{"formula": "amorphous gallium-zinc oxide (1:5 Ga:Zn)", "case": "hydroxyl's H at an O vacancy holding two H (charge +2)", "xc": "LAK on r²SCAN geometries", "remark": "such values missed their lab check, which had only other elements; a learned potential made the glass; some sites include a lasting rearrangement of the glass", "avg. absolute ²H QCC (C_Q, 7 sites) [MHz]": 0.276, "lowest absolute value of C_Q(²H) across 7 sites [MHz]": 0.199, "²H C_Q magnitude (max. of 7 sites) [MHz]": 0.305, "²H C_Q magnitude std. dev. (1σ, 7 sites) [MHz]": 0.037}
{"formula": "polar orthorhombic (Pca2_1) HfO2, Mg on 3.12% of cation sites, compensating O vacancies on 1.56% of O sites, uncompensated O vacancies on 1.56% of O sites", "case": "stress-free, one quasi-random Hf31MgO62 cell, uniform polarization reversal through the tetragonal structure", "xc": "PBEsol", "remark": "not checked against measurements", "E_reversed − E_initial (dopants fixed in place) [meV per formula unit]": 17.3, "P_s = ΔP/2 along the c axis [μC/cm2]": 50.6}
{"formula": "α-aluminum(III) oxide", "case": "substitutional Mn on the Al site (Mn_Al), charge -1, spin 5/2, about C3 symmetry, nucleus: Al with 6 O at 1.83 to 2.02 Å, 2.82 Å from the atom with the most spin, mean of 3 alike", "xc": "DD-PBE0 on HSE06 geometries", "²⁷Al nuclear quadrupole coupling constant (NQCC) [MHz]": 2.01, "spin-up minus spin-down electron count in the atom's Voronoi cell [electrons]": 0.000}
{"formula": "vacancy-compensated La-doped HfO2 (monoclinic, P21/c) with 6.25% La on cation sites and 1.56% vacancies on O sites", "case": "clamped to the polar phase's (111) plane at -3% biaxial strain, in its own lowest orientation, one quasi-random Hf30La2O63 cell", "xc": "PBEsol", "remark": "not checked against measurements", "total energy difference with respect to the Pca2_1 ferroelectric film [meV per formula unit]": 11.2}
{"formula": "individual Ge atom on an uncovered RuAl(110) substrate", "xc": "RPBE", "remark": "the same calculation in r2SCAN+rVV10 missed its lab check on barriers", "adatom migration barrier for hopping in the most favourable direction [eV]": 0.884, "hopping diffusion barrier along the second easiest direction [eV]": 0.893}
{"formula": "zinc-blende Si0.5Ge0.5", "case": "substitutional Cr on the Si site (Cr_Si), an ordered alloy, charge 0, spin 1, about Td symmetry, nucleus: Si with 4 Ge at 2.39 to 2.40 Å, 3.92 Å from the atom with the most spin, mean of 12 alike", "xc": "PBEsol on HSE06 geometries", "remark": "may be spin-contaminated; the isotropic part lacks core polarization", "Fermi-contact hyperfine coupling a for silicon-29 [MHz]": -9.29, "A_dip(²⁹Si) (A∥ = A_iso + 2A_dip) [MHz]": 0.23}
{"formula": "reaction Ni(CH2CHCH2)2* → Ni(CH2CHCH2)(CH2CHCH)* + H* on Ni-terminated δ-Ni2Si(100) (axes b < a < c) precovered with 2.9 CH2CHCH2 per nm²", "case": "1.05 nm² cell", "xc": "harmonic transition-state theory on RPBE//rev-vdW-DF2", "remark": "the layer rearranges into a higher form than its reference, and a lower one may exist; may be too fast, as any rise to the separated fragments isn't counted; the reactant is unbound in this method, so this means little", "log10 of the rate constant of the forward reaction in s⁻¹ at 200 °C": 2.2, "log10 of the rate constant of the forward reaction in s⁻¹ at 300 °C": 3.9, "log10 of the rate constant of the forward reaction in s⁻¹ at 400 °C": 5.1}
{"formula": "SiCl4 adsorbate on the silicon-terminated (110) face of Mo3Si already covered by 5.9 additional silicon atoms per square nanometer", "case": "1.35 nm² cell", "xc": "RPBE//rev-vdW-DF2", "remark": "the same calculation in rev-vdW-DF2 missed its lab check on clean surfaces", "adsorption energy, with more negative values meaning stronger binding [eV]": 0.22, "weakening of adsorption relative to the clean surface (positive if weaker) [eV]": -0.08}
{"formula": "α-cristobalite SiO2(101) slab bearing 4.9 fluorine atoms per square nanometer", "case": "recoil ejection of SiF from the surface, kick 25° from the outward normal at a random open azimuth to the group SiF as a whole, which has 3 Si-O bonds to the surface and whose Si lies 1.45 Å below the highest atom, 1.63 nm² cell at 0 K", "xc": "r²SCAN molecular dynamics", "remark": "not checked against measurements", "estimated residual outward kinetic energy of SiF after escape, for a recoil energy of 23.11 eV [eV]": 0.68, "estimated residual outward kinetic energy of SiF after escape, for a recoil energy of 25.29 eV [eV]": 3.21}
{"formula": "GaSb (F-43m) with S on 6.25% of the Sb sites (1.1×10²¹ cm⁻³)", "case": "periodic array of neutral dopants, at the undoped r2SCAN+rVV10 lattice, no spin-orbit coupling", "xc": "r2SCAN", "remark": "the same calculation in HSE06 missed its lab check; the sampled k-points may miss some valleys", "blue shift of the absorption edge of the undoped host at the same electron concentration in jellium [eV]": 0.699, "electron effective mass from the plasma frequency (undoped host in jellium, same n) [mₑ]": 0.204, "unscreened plasma energy ħω_p of the undoped host at the same electron density in jellium [eV]": 2.73}
{"formula": "Mn-doped 4H-SiC (P6₃mc, 3.0×10²¹ cm⁻³, 6.25% of Si sites substituted)", "case": "periodic array of neutral dopants, site beside 4 C (quasi-cubic), at the undoped r2SCAN lattice, site symmetry 3m, no spin-orbit coupling", "xc": "LAK on r²SCAN geometries", "remark": "not checked against measurements; another form is close in energy, and other methods may prefer it", "calculated mean energy of the third-lowest majority-spin in-gap impurity band relative to the VBM [eV]": 2.07, "calculated bottom of the third-lowest majority-spin impurity band in the gap (above the valence band edge) [eV]": 1.87, "calculated top of the third-lowest majority-spin impurity band in the gap (above the valence band edge) [eV]": 2.32, "occupation of the third-lowest majority-spin in-gap impurity band [%]": 0.0, "share on Mn of the third-lowest majority-spin impurity band in the gap [%]": 45, "share on Mn's neighbors of the third-lowest majority-spin impurity band in the gap [%]": 37}
{"formula": "GaAs", "sg": "F-43m", "case": "Bi on As's site at the As core of the Frank partial of vacancy type, Burgers vector 1/3⟨111⟩, line along ⟨110⟩, fault plane (111), lowest core structure found, one defect per 16.0 Å of line", "xc": "HSE06 on r²SCAN geometries", "remark": "not checked against measurements", "most stable charge state at the dislocation core with the Fermi level at mid-gap [e]": 0.00, "lowest-formation-energy charge state in the bulk crystal, E_F at midgap [e]": 0.00, "+2/0 charge-state transition energy at the dislocation core, referenced to the bulk valence band edge [eV]": 0.60}
{"formula": "β-Si3N4(0001) with 6.0 NH2 and 6.0 NH per nm²", "case": "band of the C-C stretch of CH3 bonded to C (mixed with the rock of CH3 bonded to C; bend of CH bonded to two C and Ru; one mode per cell) at the reacting site after the step N-H* + Ru(EtCp)(dmpd) → N-Ru(EtCp)* + Hdmpd (dmpd = 2,4-dimethylpentadienyl), 1.5 nm² cell", "xc": "rev-vdW-DF2", "remark": "such values missed their lab check in r2SCAN+rVV10; the product may have lower forms", "harmonic wavenumber [cm-1]": 960}
{"formula": "MoSi2", "sg": "I4/mmm", "case": "free-standing 1.19 nm thick (101) film, 12 atomic layers, both faces Si-terminated and cut 0.99 Å above the next Mo layer, with 7.4 N atoms/nm² adsorbed in an ordered layer on the top face", "xc": "RPBE on rescaled r²SCAN geometries", "remark": "not checked against measurements; partly reconstructed from the ideal cut", "energy of adsorption per nitrogen atom from 1/2 N2, negative when bound, neglecting zero-point vibrations [eV]": -0.08}
{"formula": "amorphous indium-gallium oxide (3:1 In:Ga)", "case": "O atom (bonded to 3 In and 1 Ga; 3.03 Å from the defect) at an O vacancy holding two H (charge 0; as two H on metals; the missing O was bonded to 4 In; nearest metals In at 2.2 Å, In at 2.2 Å, In at 2.2 Å, In at 2.4 Å and In at 3.7 Å)", "xc": "HSE06 on r²SCAN geometries", "remark": "such values missed their lab check; a learned potential made the glass", "¹⁷O quadrupole coupling C_Q (eQV_zz/h) [MHz]": -3.33}
{"formula": "protolytic elimination of HCl from WO(CH3O)3Cl + CH3OH to form WO(CH3O)4 in the gas phase", "xc": "ωB97X-D3(BJ)", "length of the reacting W–Cl bond in the first reactant [Å]": 2.37, "Mayer bond order (MBO) of the reactive W–Cl bond in the first reactant": 0.91, "W partial charge in the first reactant (Hirshfeld scheme) [e]": 0.83, "reacting H-O bond distance in reactant 2 [Å]": 0.96, "MBO of the reacting H–O bond in reactant 2": 0.98}
{"formula": "MeOH adsorbed on hydroxylated MgO(111), with 13.1 bridging OH per nm²", "case": "coverage 1.09 per nm², intact", "xc": "ωB97M-V//r²SCAN+rVV10", "remark": "not checked against measurements", "E_ad (negative values indicate attraction to the surface) [eV]": -0.53}
{"formula": "Co(iPr-dad)2 adsorbed on Si-terminated CoSi2(111) precovered with 6.1 Co per nm²", "case": "1.49 nm² cell, iPr-dad: 1,4-diisopropyl-1,4-diazabutadiene", "xc": "rev-vdW-DF2", "shortest Co-Si distance (adsorbate Co, surface Si) [Å]": 2.41, "shortest Co(adsorbate)–Co(surface) bond length [Å]": 2.52, "shortest N-Co distance (adsorbate N, surface Co) [Å]": 1.93, "shortest C-Co distance (adsorbate C, surface Co) [Å]": 1.97, "longest C–C bond in the adsorbed species [Å]": 1.53, "d_max(C-N) within the adsorbate [Å]": 1.49}
{"formula": "monoclinic HfO2", "sg": "P21/c", "case": "La on Hf's site next to La on Hf's site, charge -1, spin 1/2, about C1 symmetry, nucleus: O with 2 Hf at 2.08 to 2.12 Å and 2 La at 2.38 to 2.39 Å, 2.52 Å from the atom with the most spin", "xc": "r²SCAN on HSE06 geometries", "remark": "this charge is never the stable one", "spin-up minus spin-down electron count in the atom's Voronoi cell [electrons]": 0.055}
{"formula": "hydroxylated bixbyite Y2O3(111), with 3.1 bridging OH per nm²", "case": "etch step *Y + *OH + HF(g) + HF(g) → *Y-F + HF(g) + H2O(g) (HF turning OH into H2O, with a second HF as the proton's relay), 1.94 nm² cell", "xc": "r²SCAN+rVV10", "remark": "the saddle covers only a later part of the step; the saddle may be that of another motion", "O–Y separation at the saddle point (longest of 3 bonds broken in the reaction) [Å]": 4.48, "lower bound on the imaginary frequency of the transition state [cm-1]": 212}
{"formula": "the reaction Ru(cyclo[CH2CHCHCHCHCH])(PhEt)* → Ru(PhEt)* + cyclo[CH2CHCHCHCHCH]* on Ru(10-15)", "case": "PhEt: ethylbenzene", "xc": "harmonic transition-state theory on optB88-vdW//rev-vdW-DF2", "remark": "the same calculation in rev-vdW-DF2 missed its lab check on barriers; an adsorbate's ring lies on the surface, and has nearly left its metal", "log10 of the rate constant of the forward reaction in s⁻¹ at 200 °C": 10.5, "log10 of the rate constant of the forward reaction in s⁻¹ at 300 °C": 10.9, "log10 of the rate constant of the forward reaction in s⁻¹ at 400 °C": 11.2, "log10 k_b (s⁻¹ per site, unit coverages) at 300 °C": 3.0}
{"formula": "clean Rh(111) surface", "case": "C atom (in C5H4; bonded to 2 C, and to 3 Rh of the surface) of the adsorbed product of the step C5H5* → C5H4* + H* (earlier: Cp is adsorbed alone), coverage 1.01 per nm²", "xc": "RPBE ΔSCF on r²SCAN+rVV10 geometries", "remark": "its lab check passed, but had no case like this; the product may have lower forms", "BE(C 1s) relative to the Fermi edge with single-line experimental calibration [eV]": 283.83}
{"formula": "cubic nickel (Ni)", "sg": "Fm-3m", "case": "suspended 0.99 nm diameter [110]-oriented nanowire, 18 atoms per repeat", "xc": "PBEsol", "largest local magnetic moment on any atom [μB]": 0.73, "lowest site magnetic moment (largest moment taken as positive) [μB]": 0.65, "sum of local magnetic moments per 18-atom cell [μB]": 12.38}
{"formula": "Ge vacancy near the interface of HfO2/SiO2 on Si0.75Ge0.25(001) pseudomorphically strained to Si", "case": "1.7 Å into the Si0.75Ge0.25 from interface 4, the lower (001) face of Si0.75Ge0.25 against SiO2, at a site bonded to 4 Si, Fermi level at the VBM of Si0.75Ge0.25, against Ge", "xc": "r2SCAN", "remark": "one site in one model; includes a wider rearrangement of the stack; the defect moves or rebonds away from this site; not checked against measurements", "formation energy (q = 0) [eV]": 1.12, "formation energy (q = -1) [eV]": 2.08}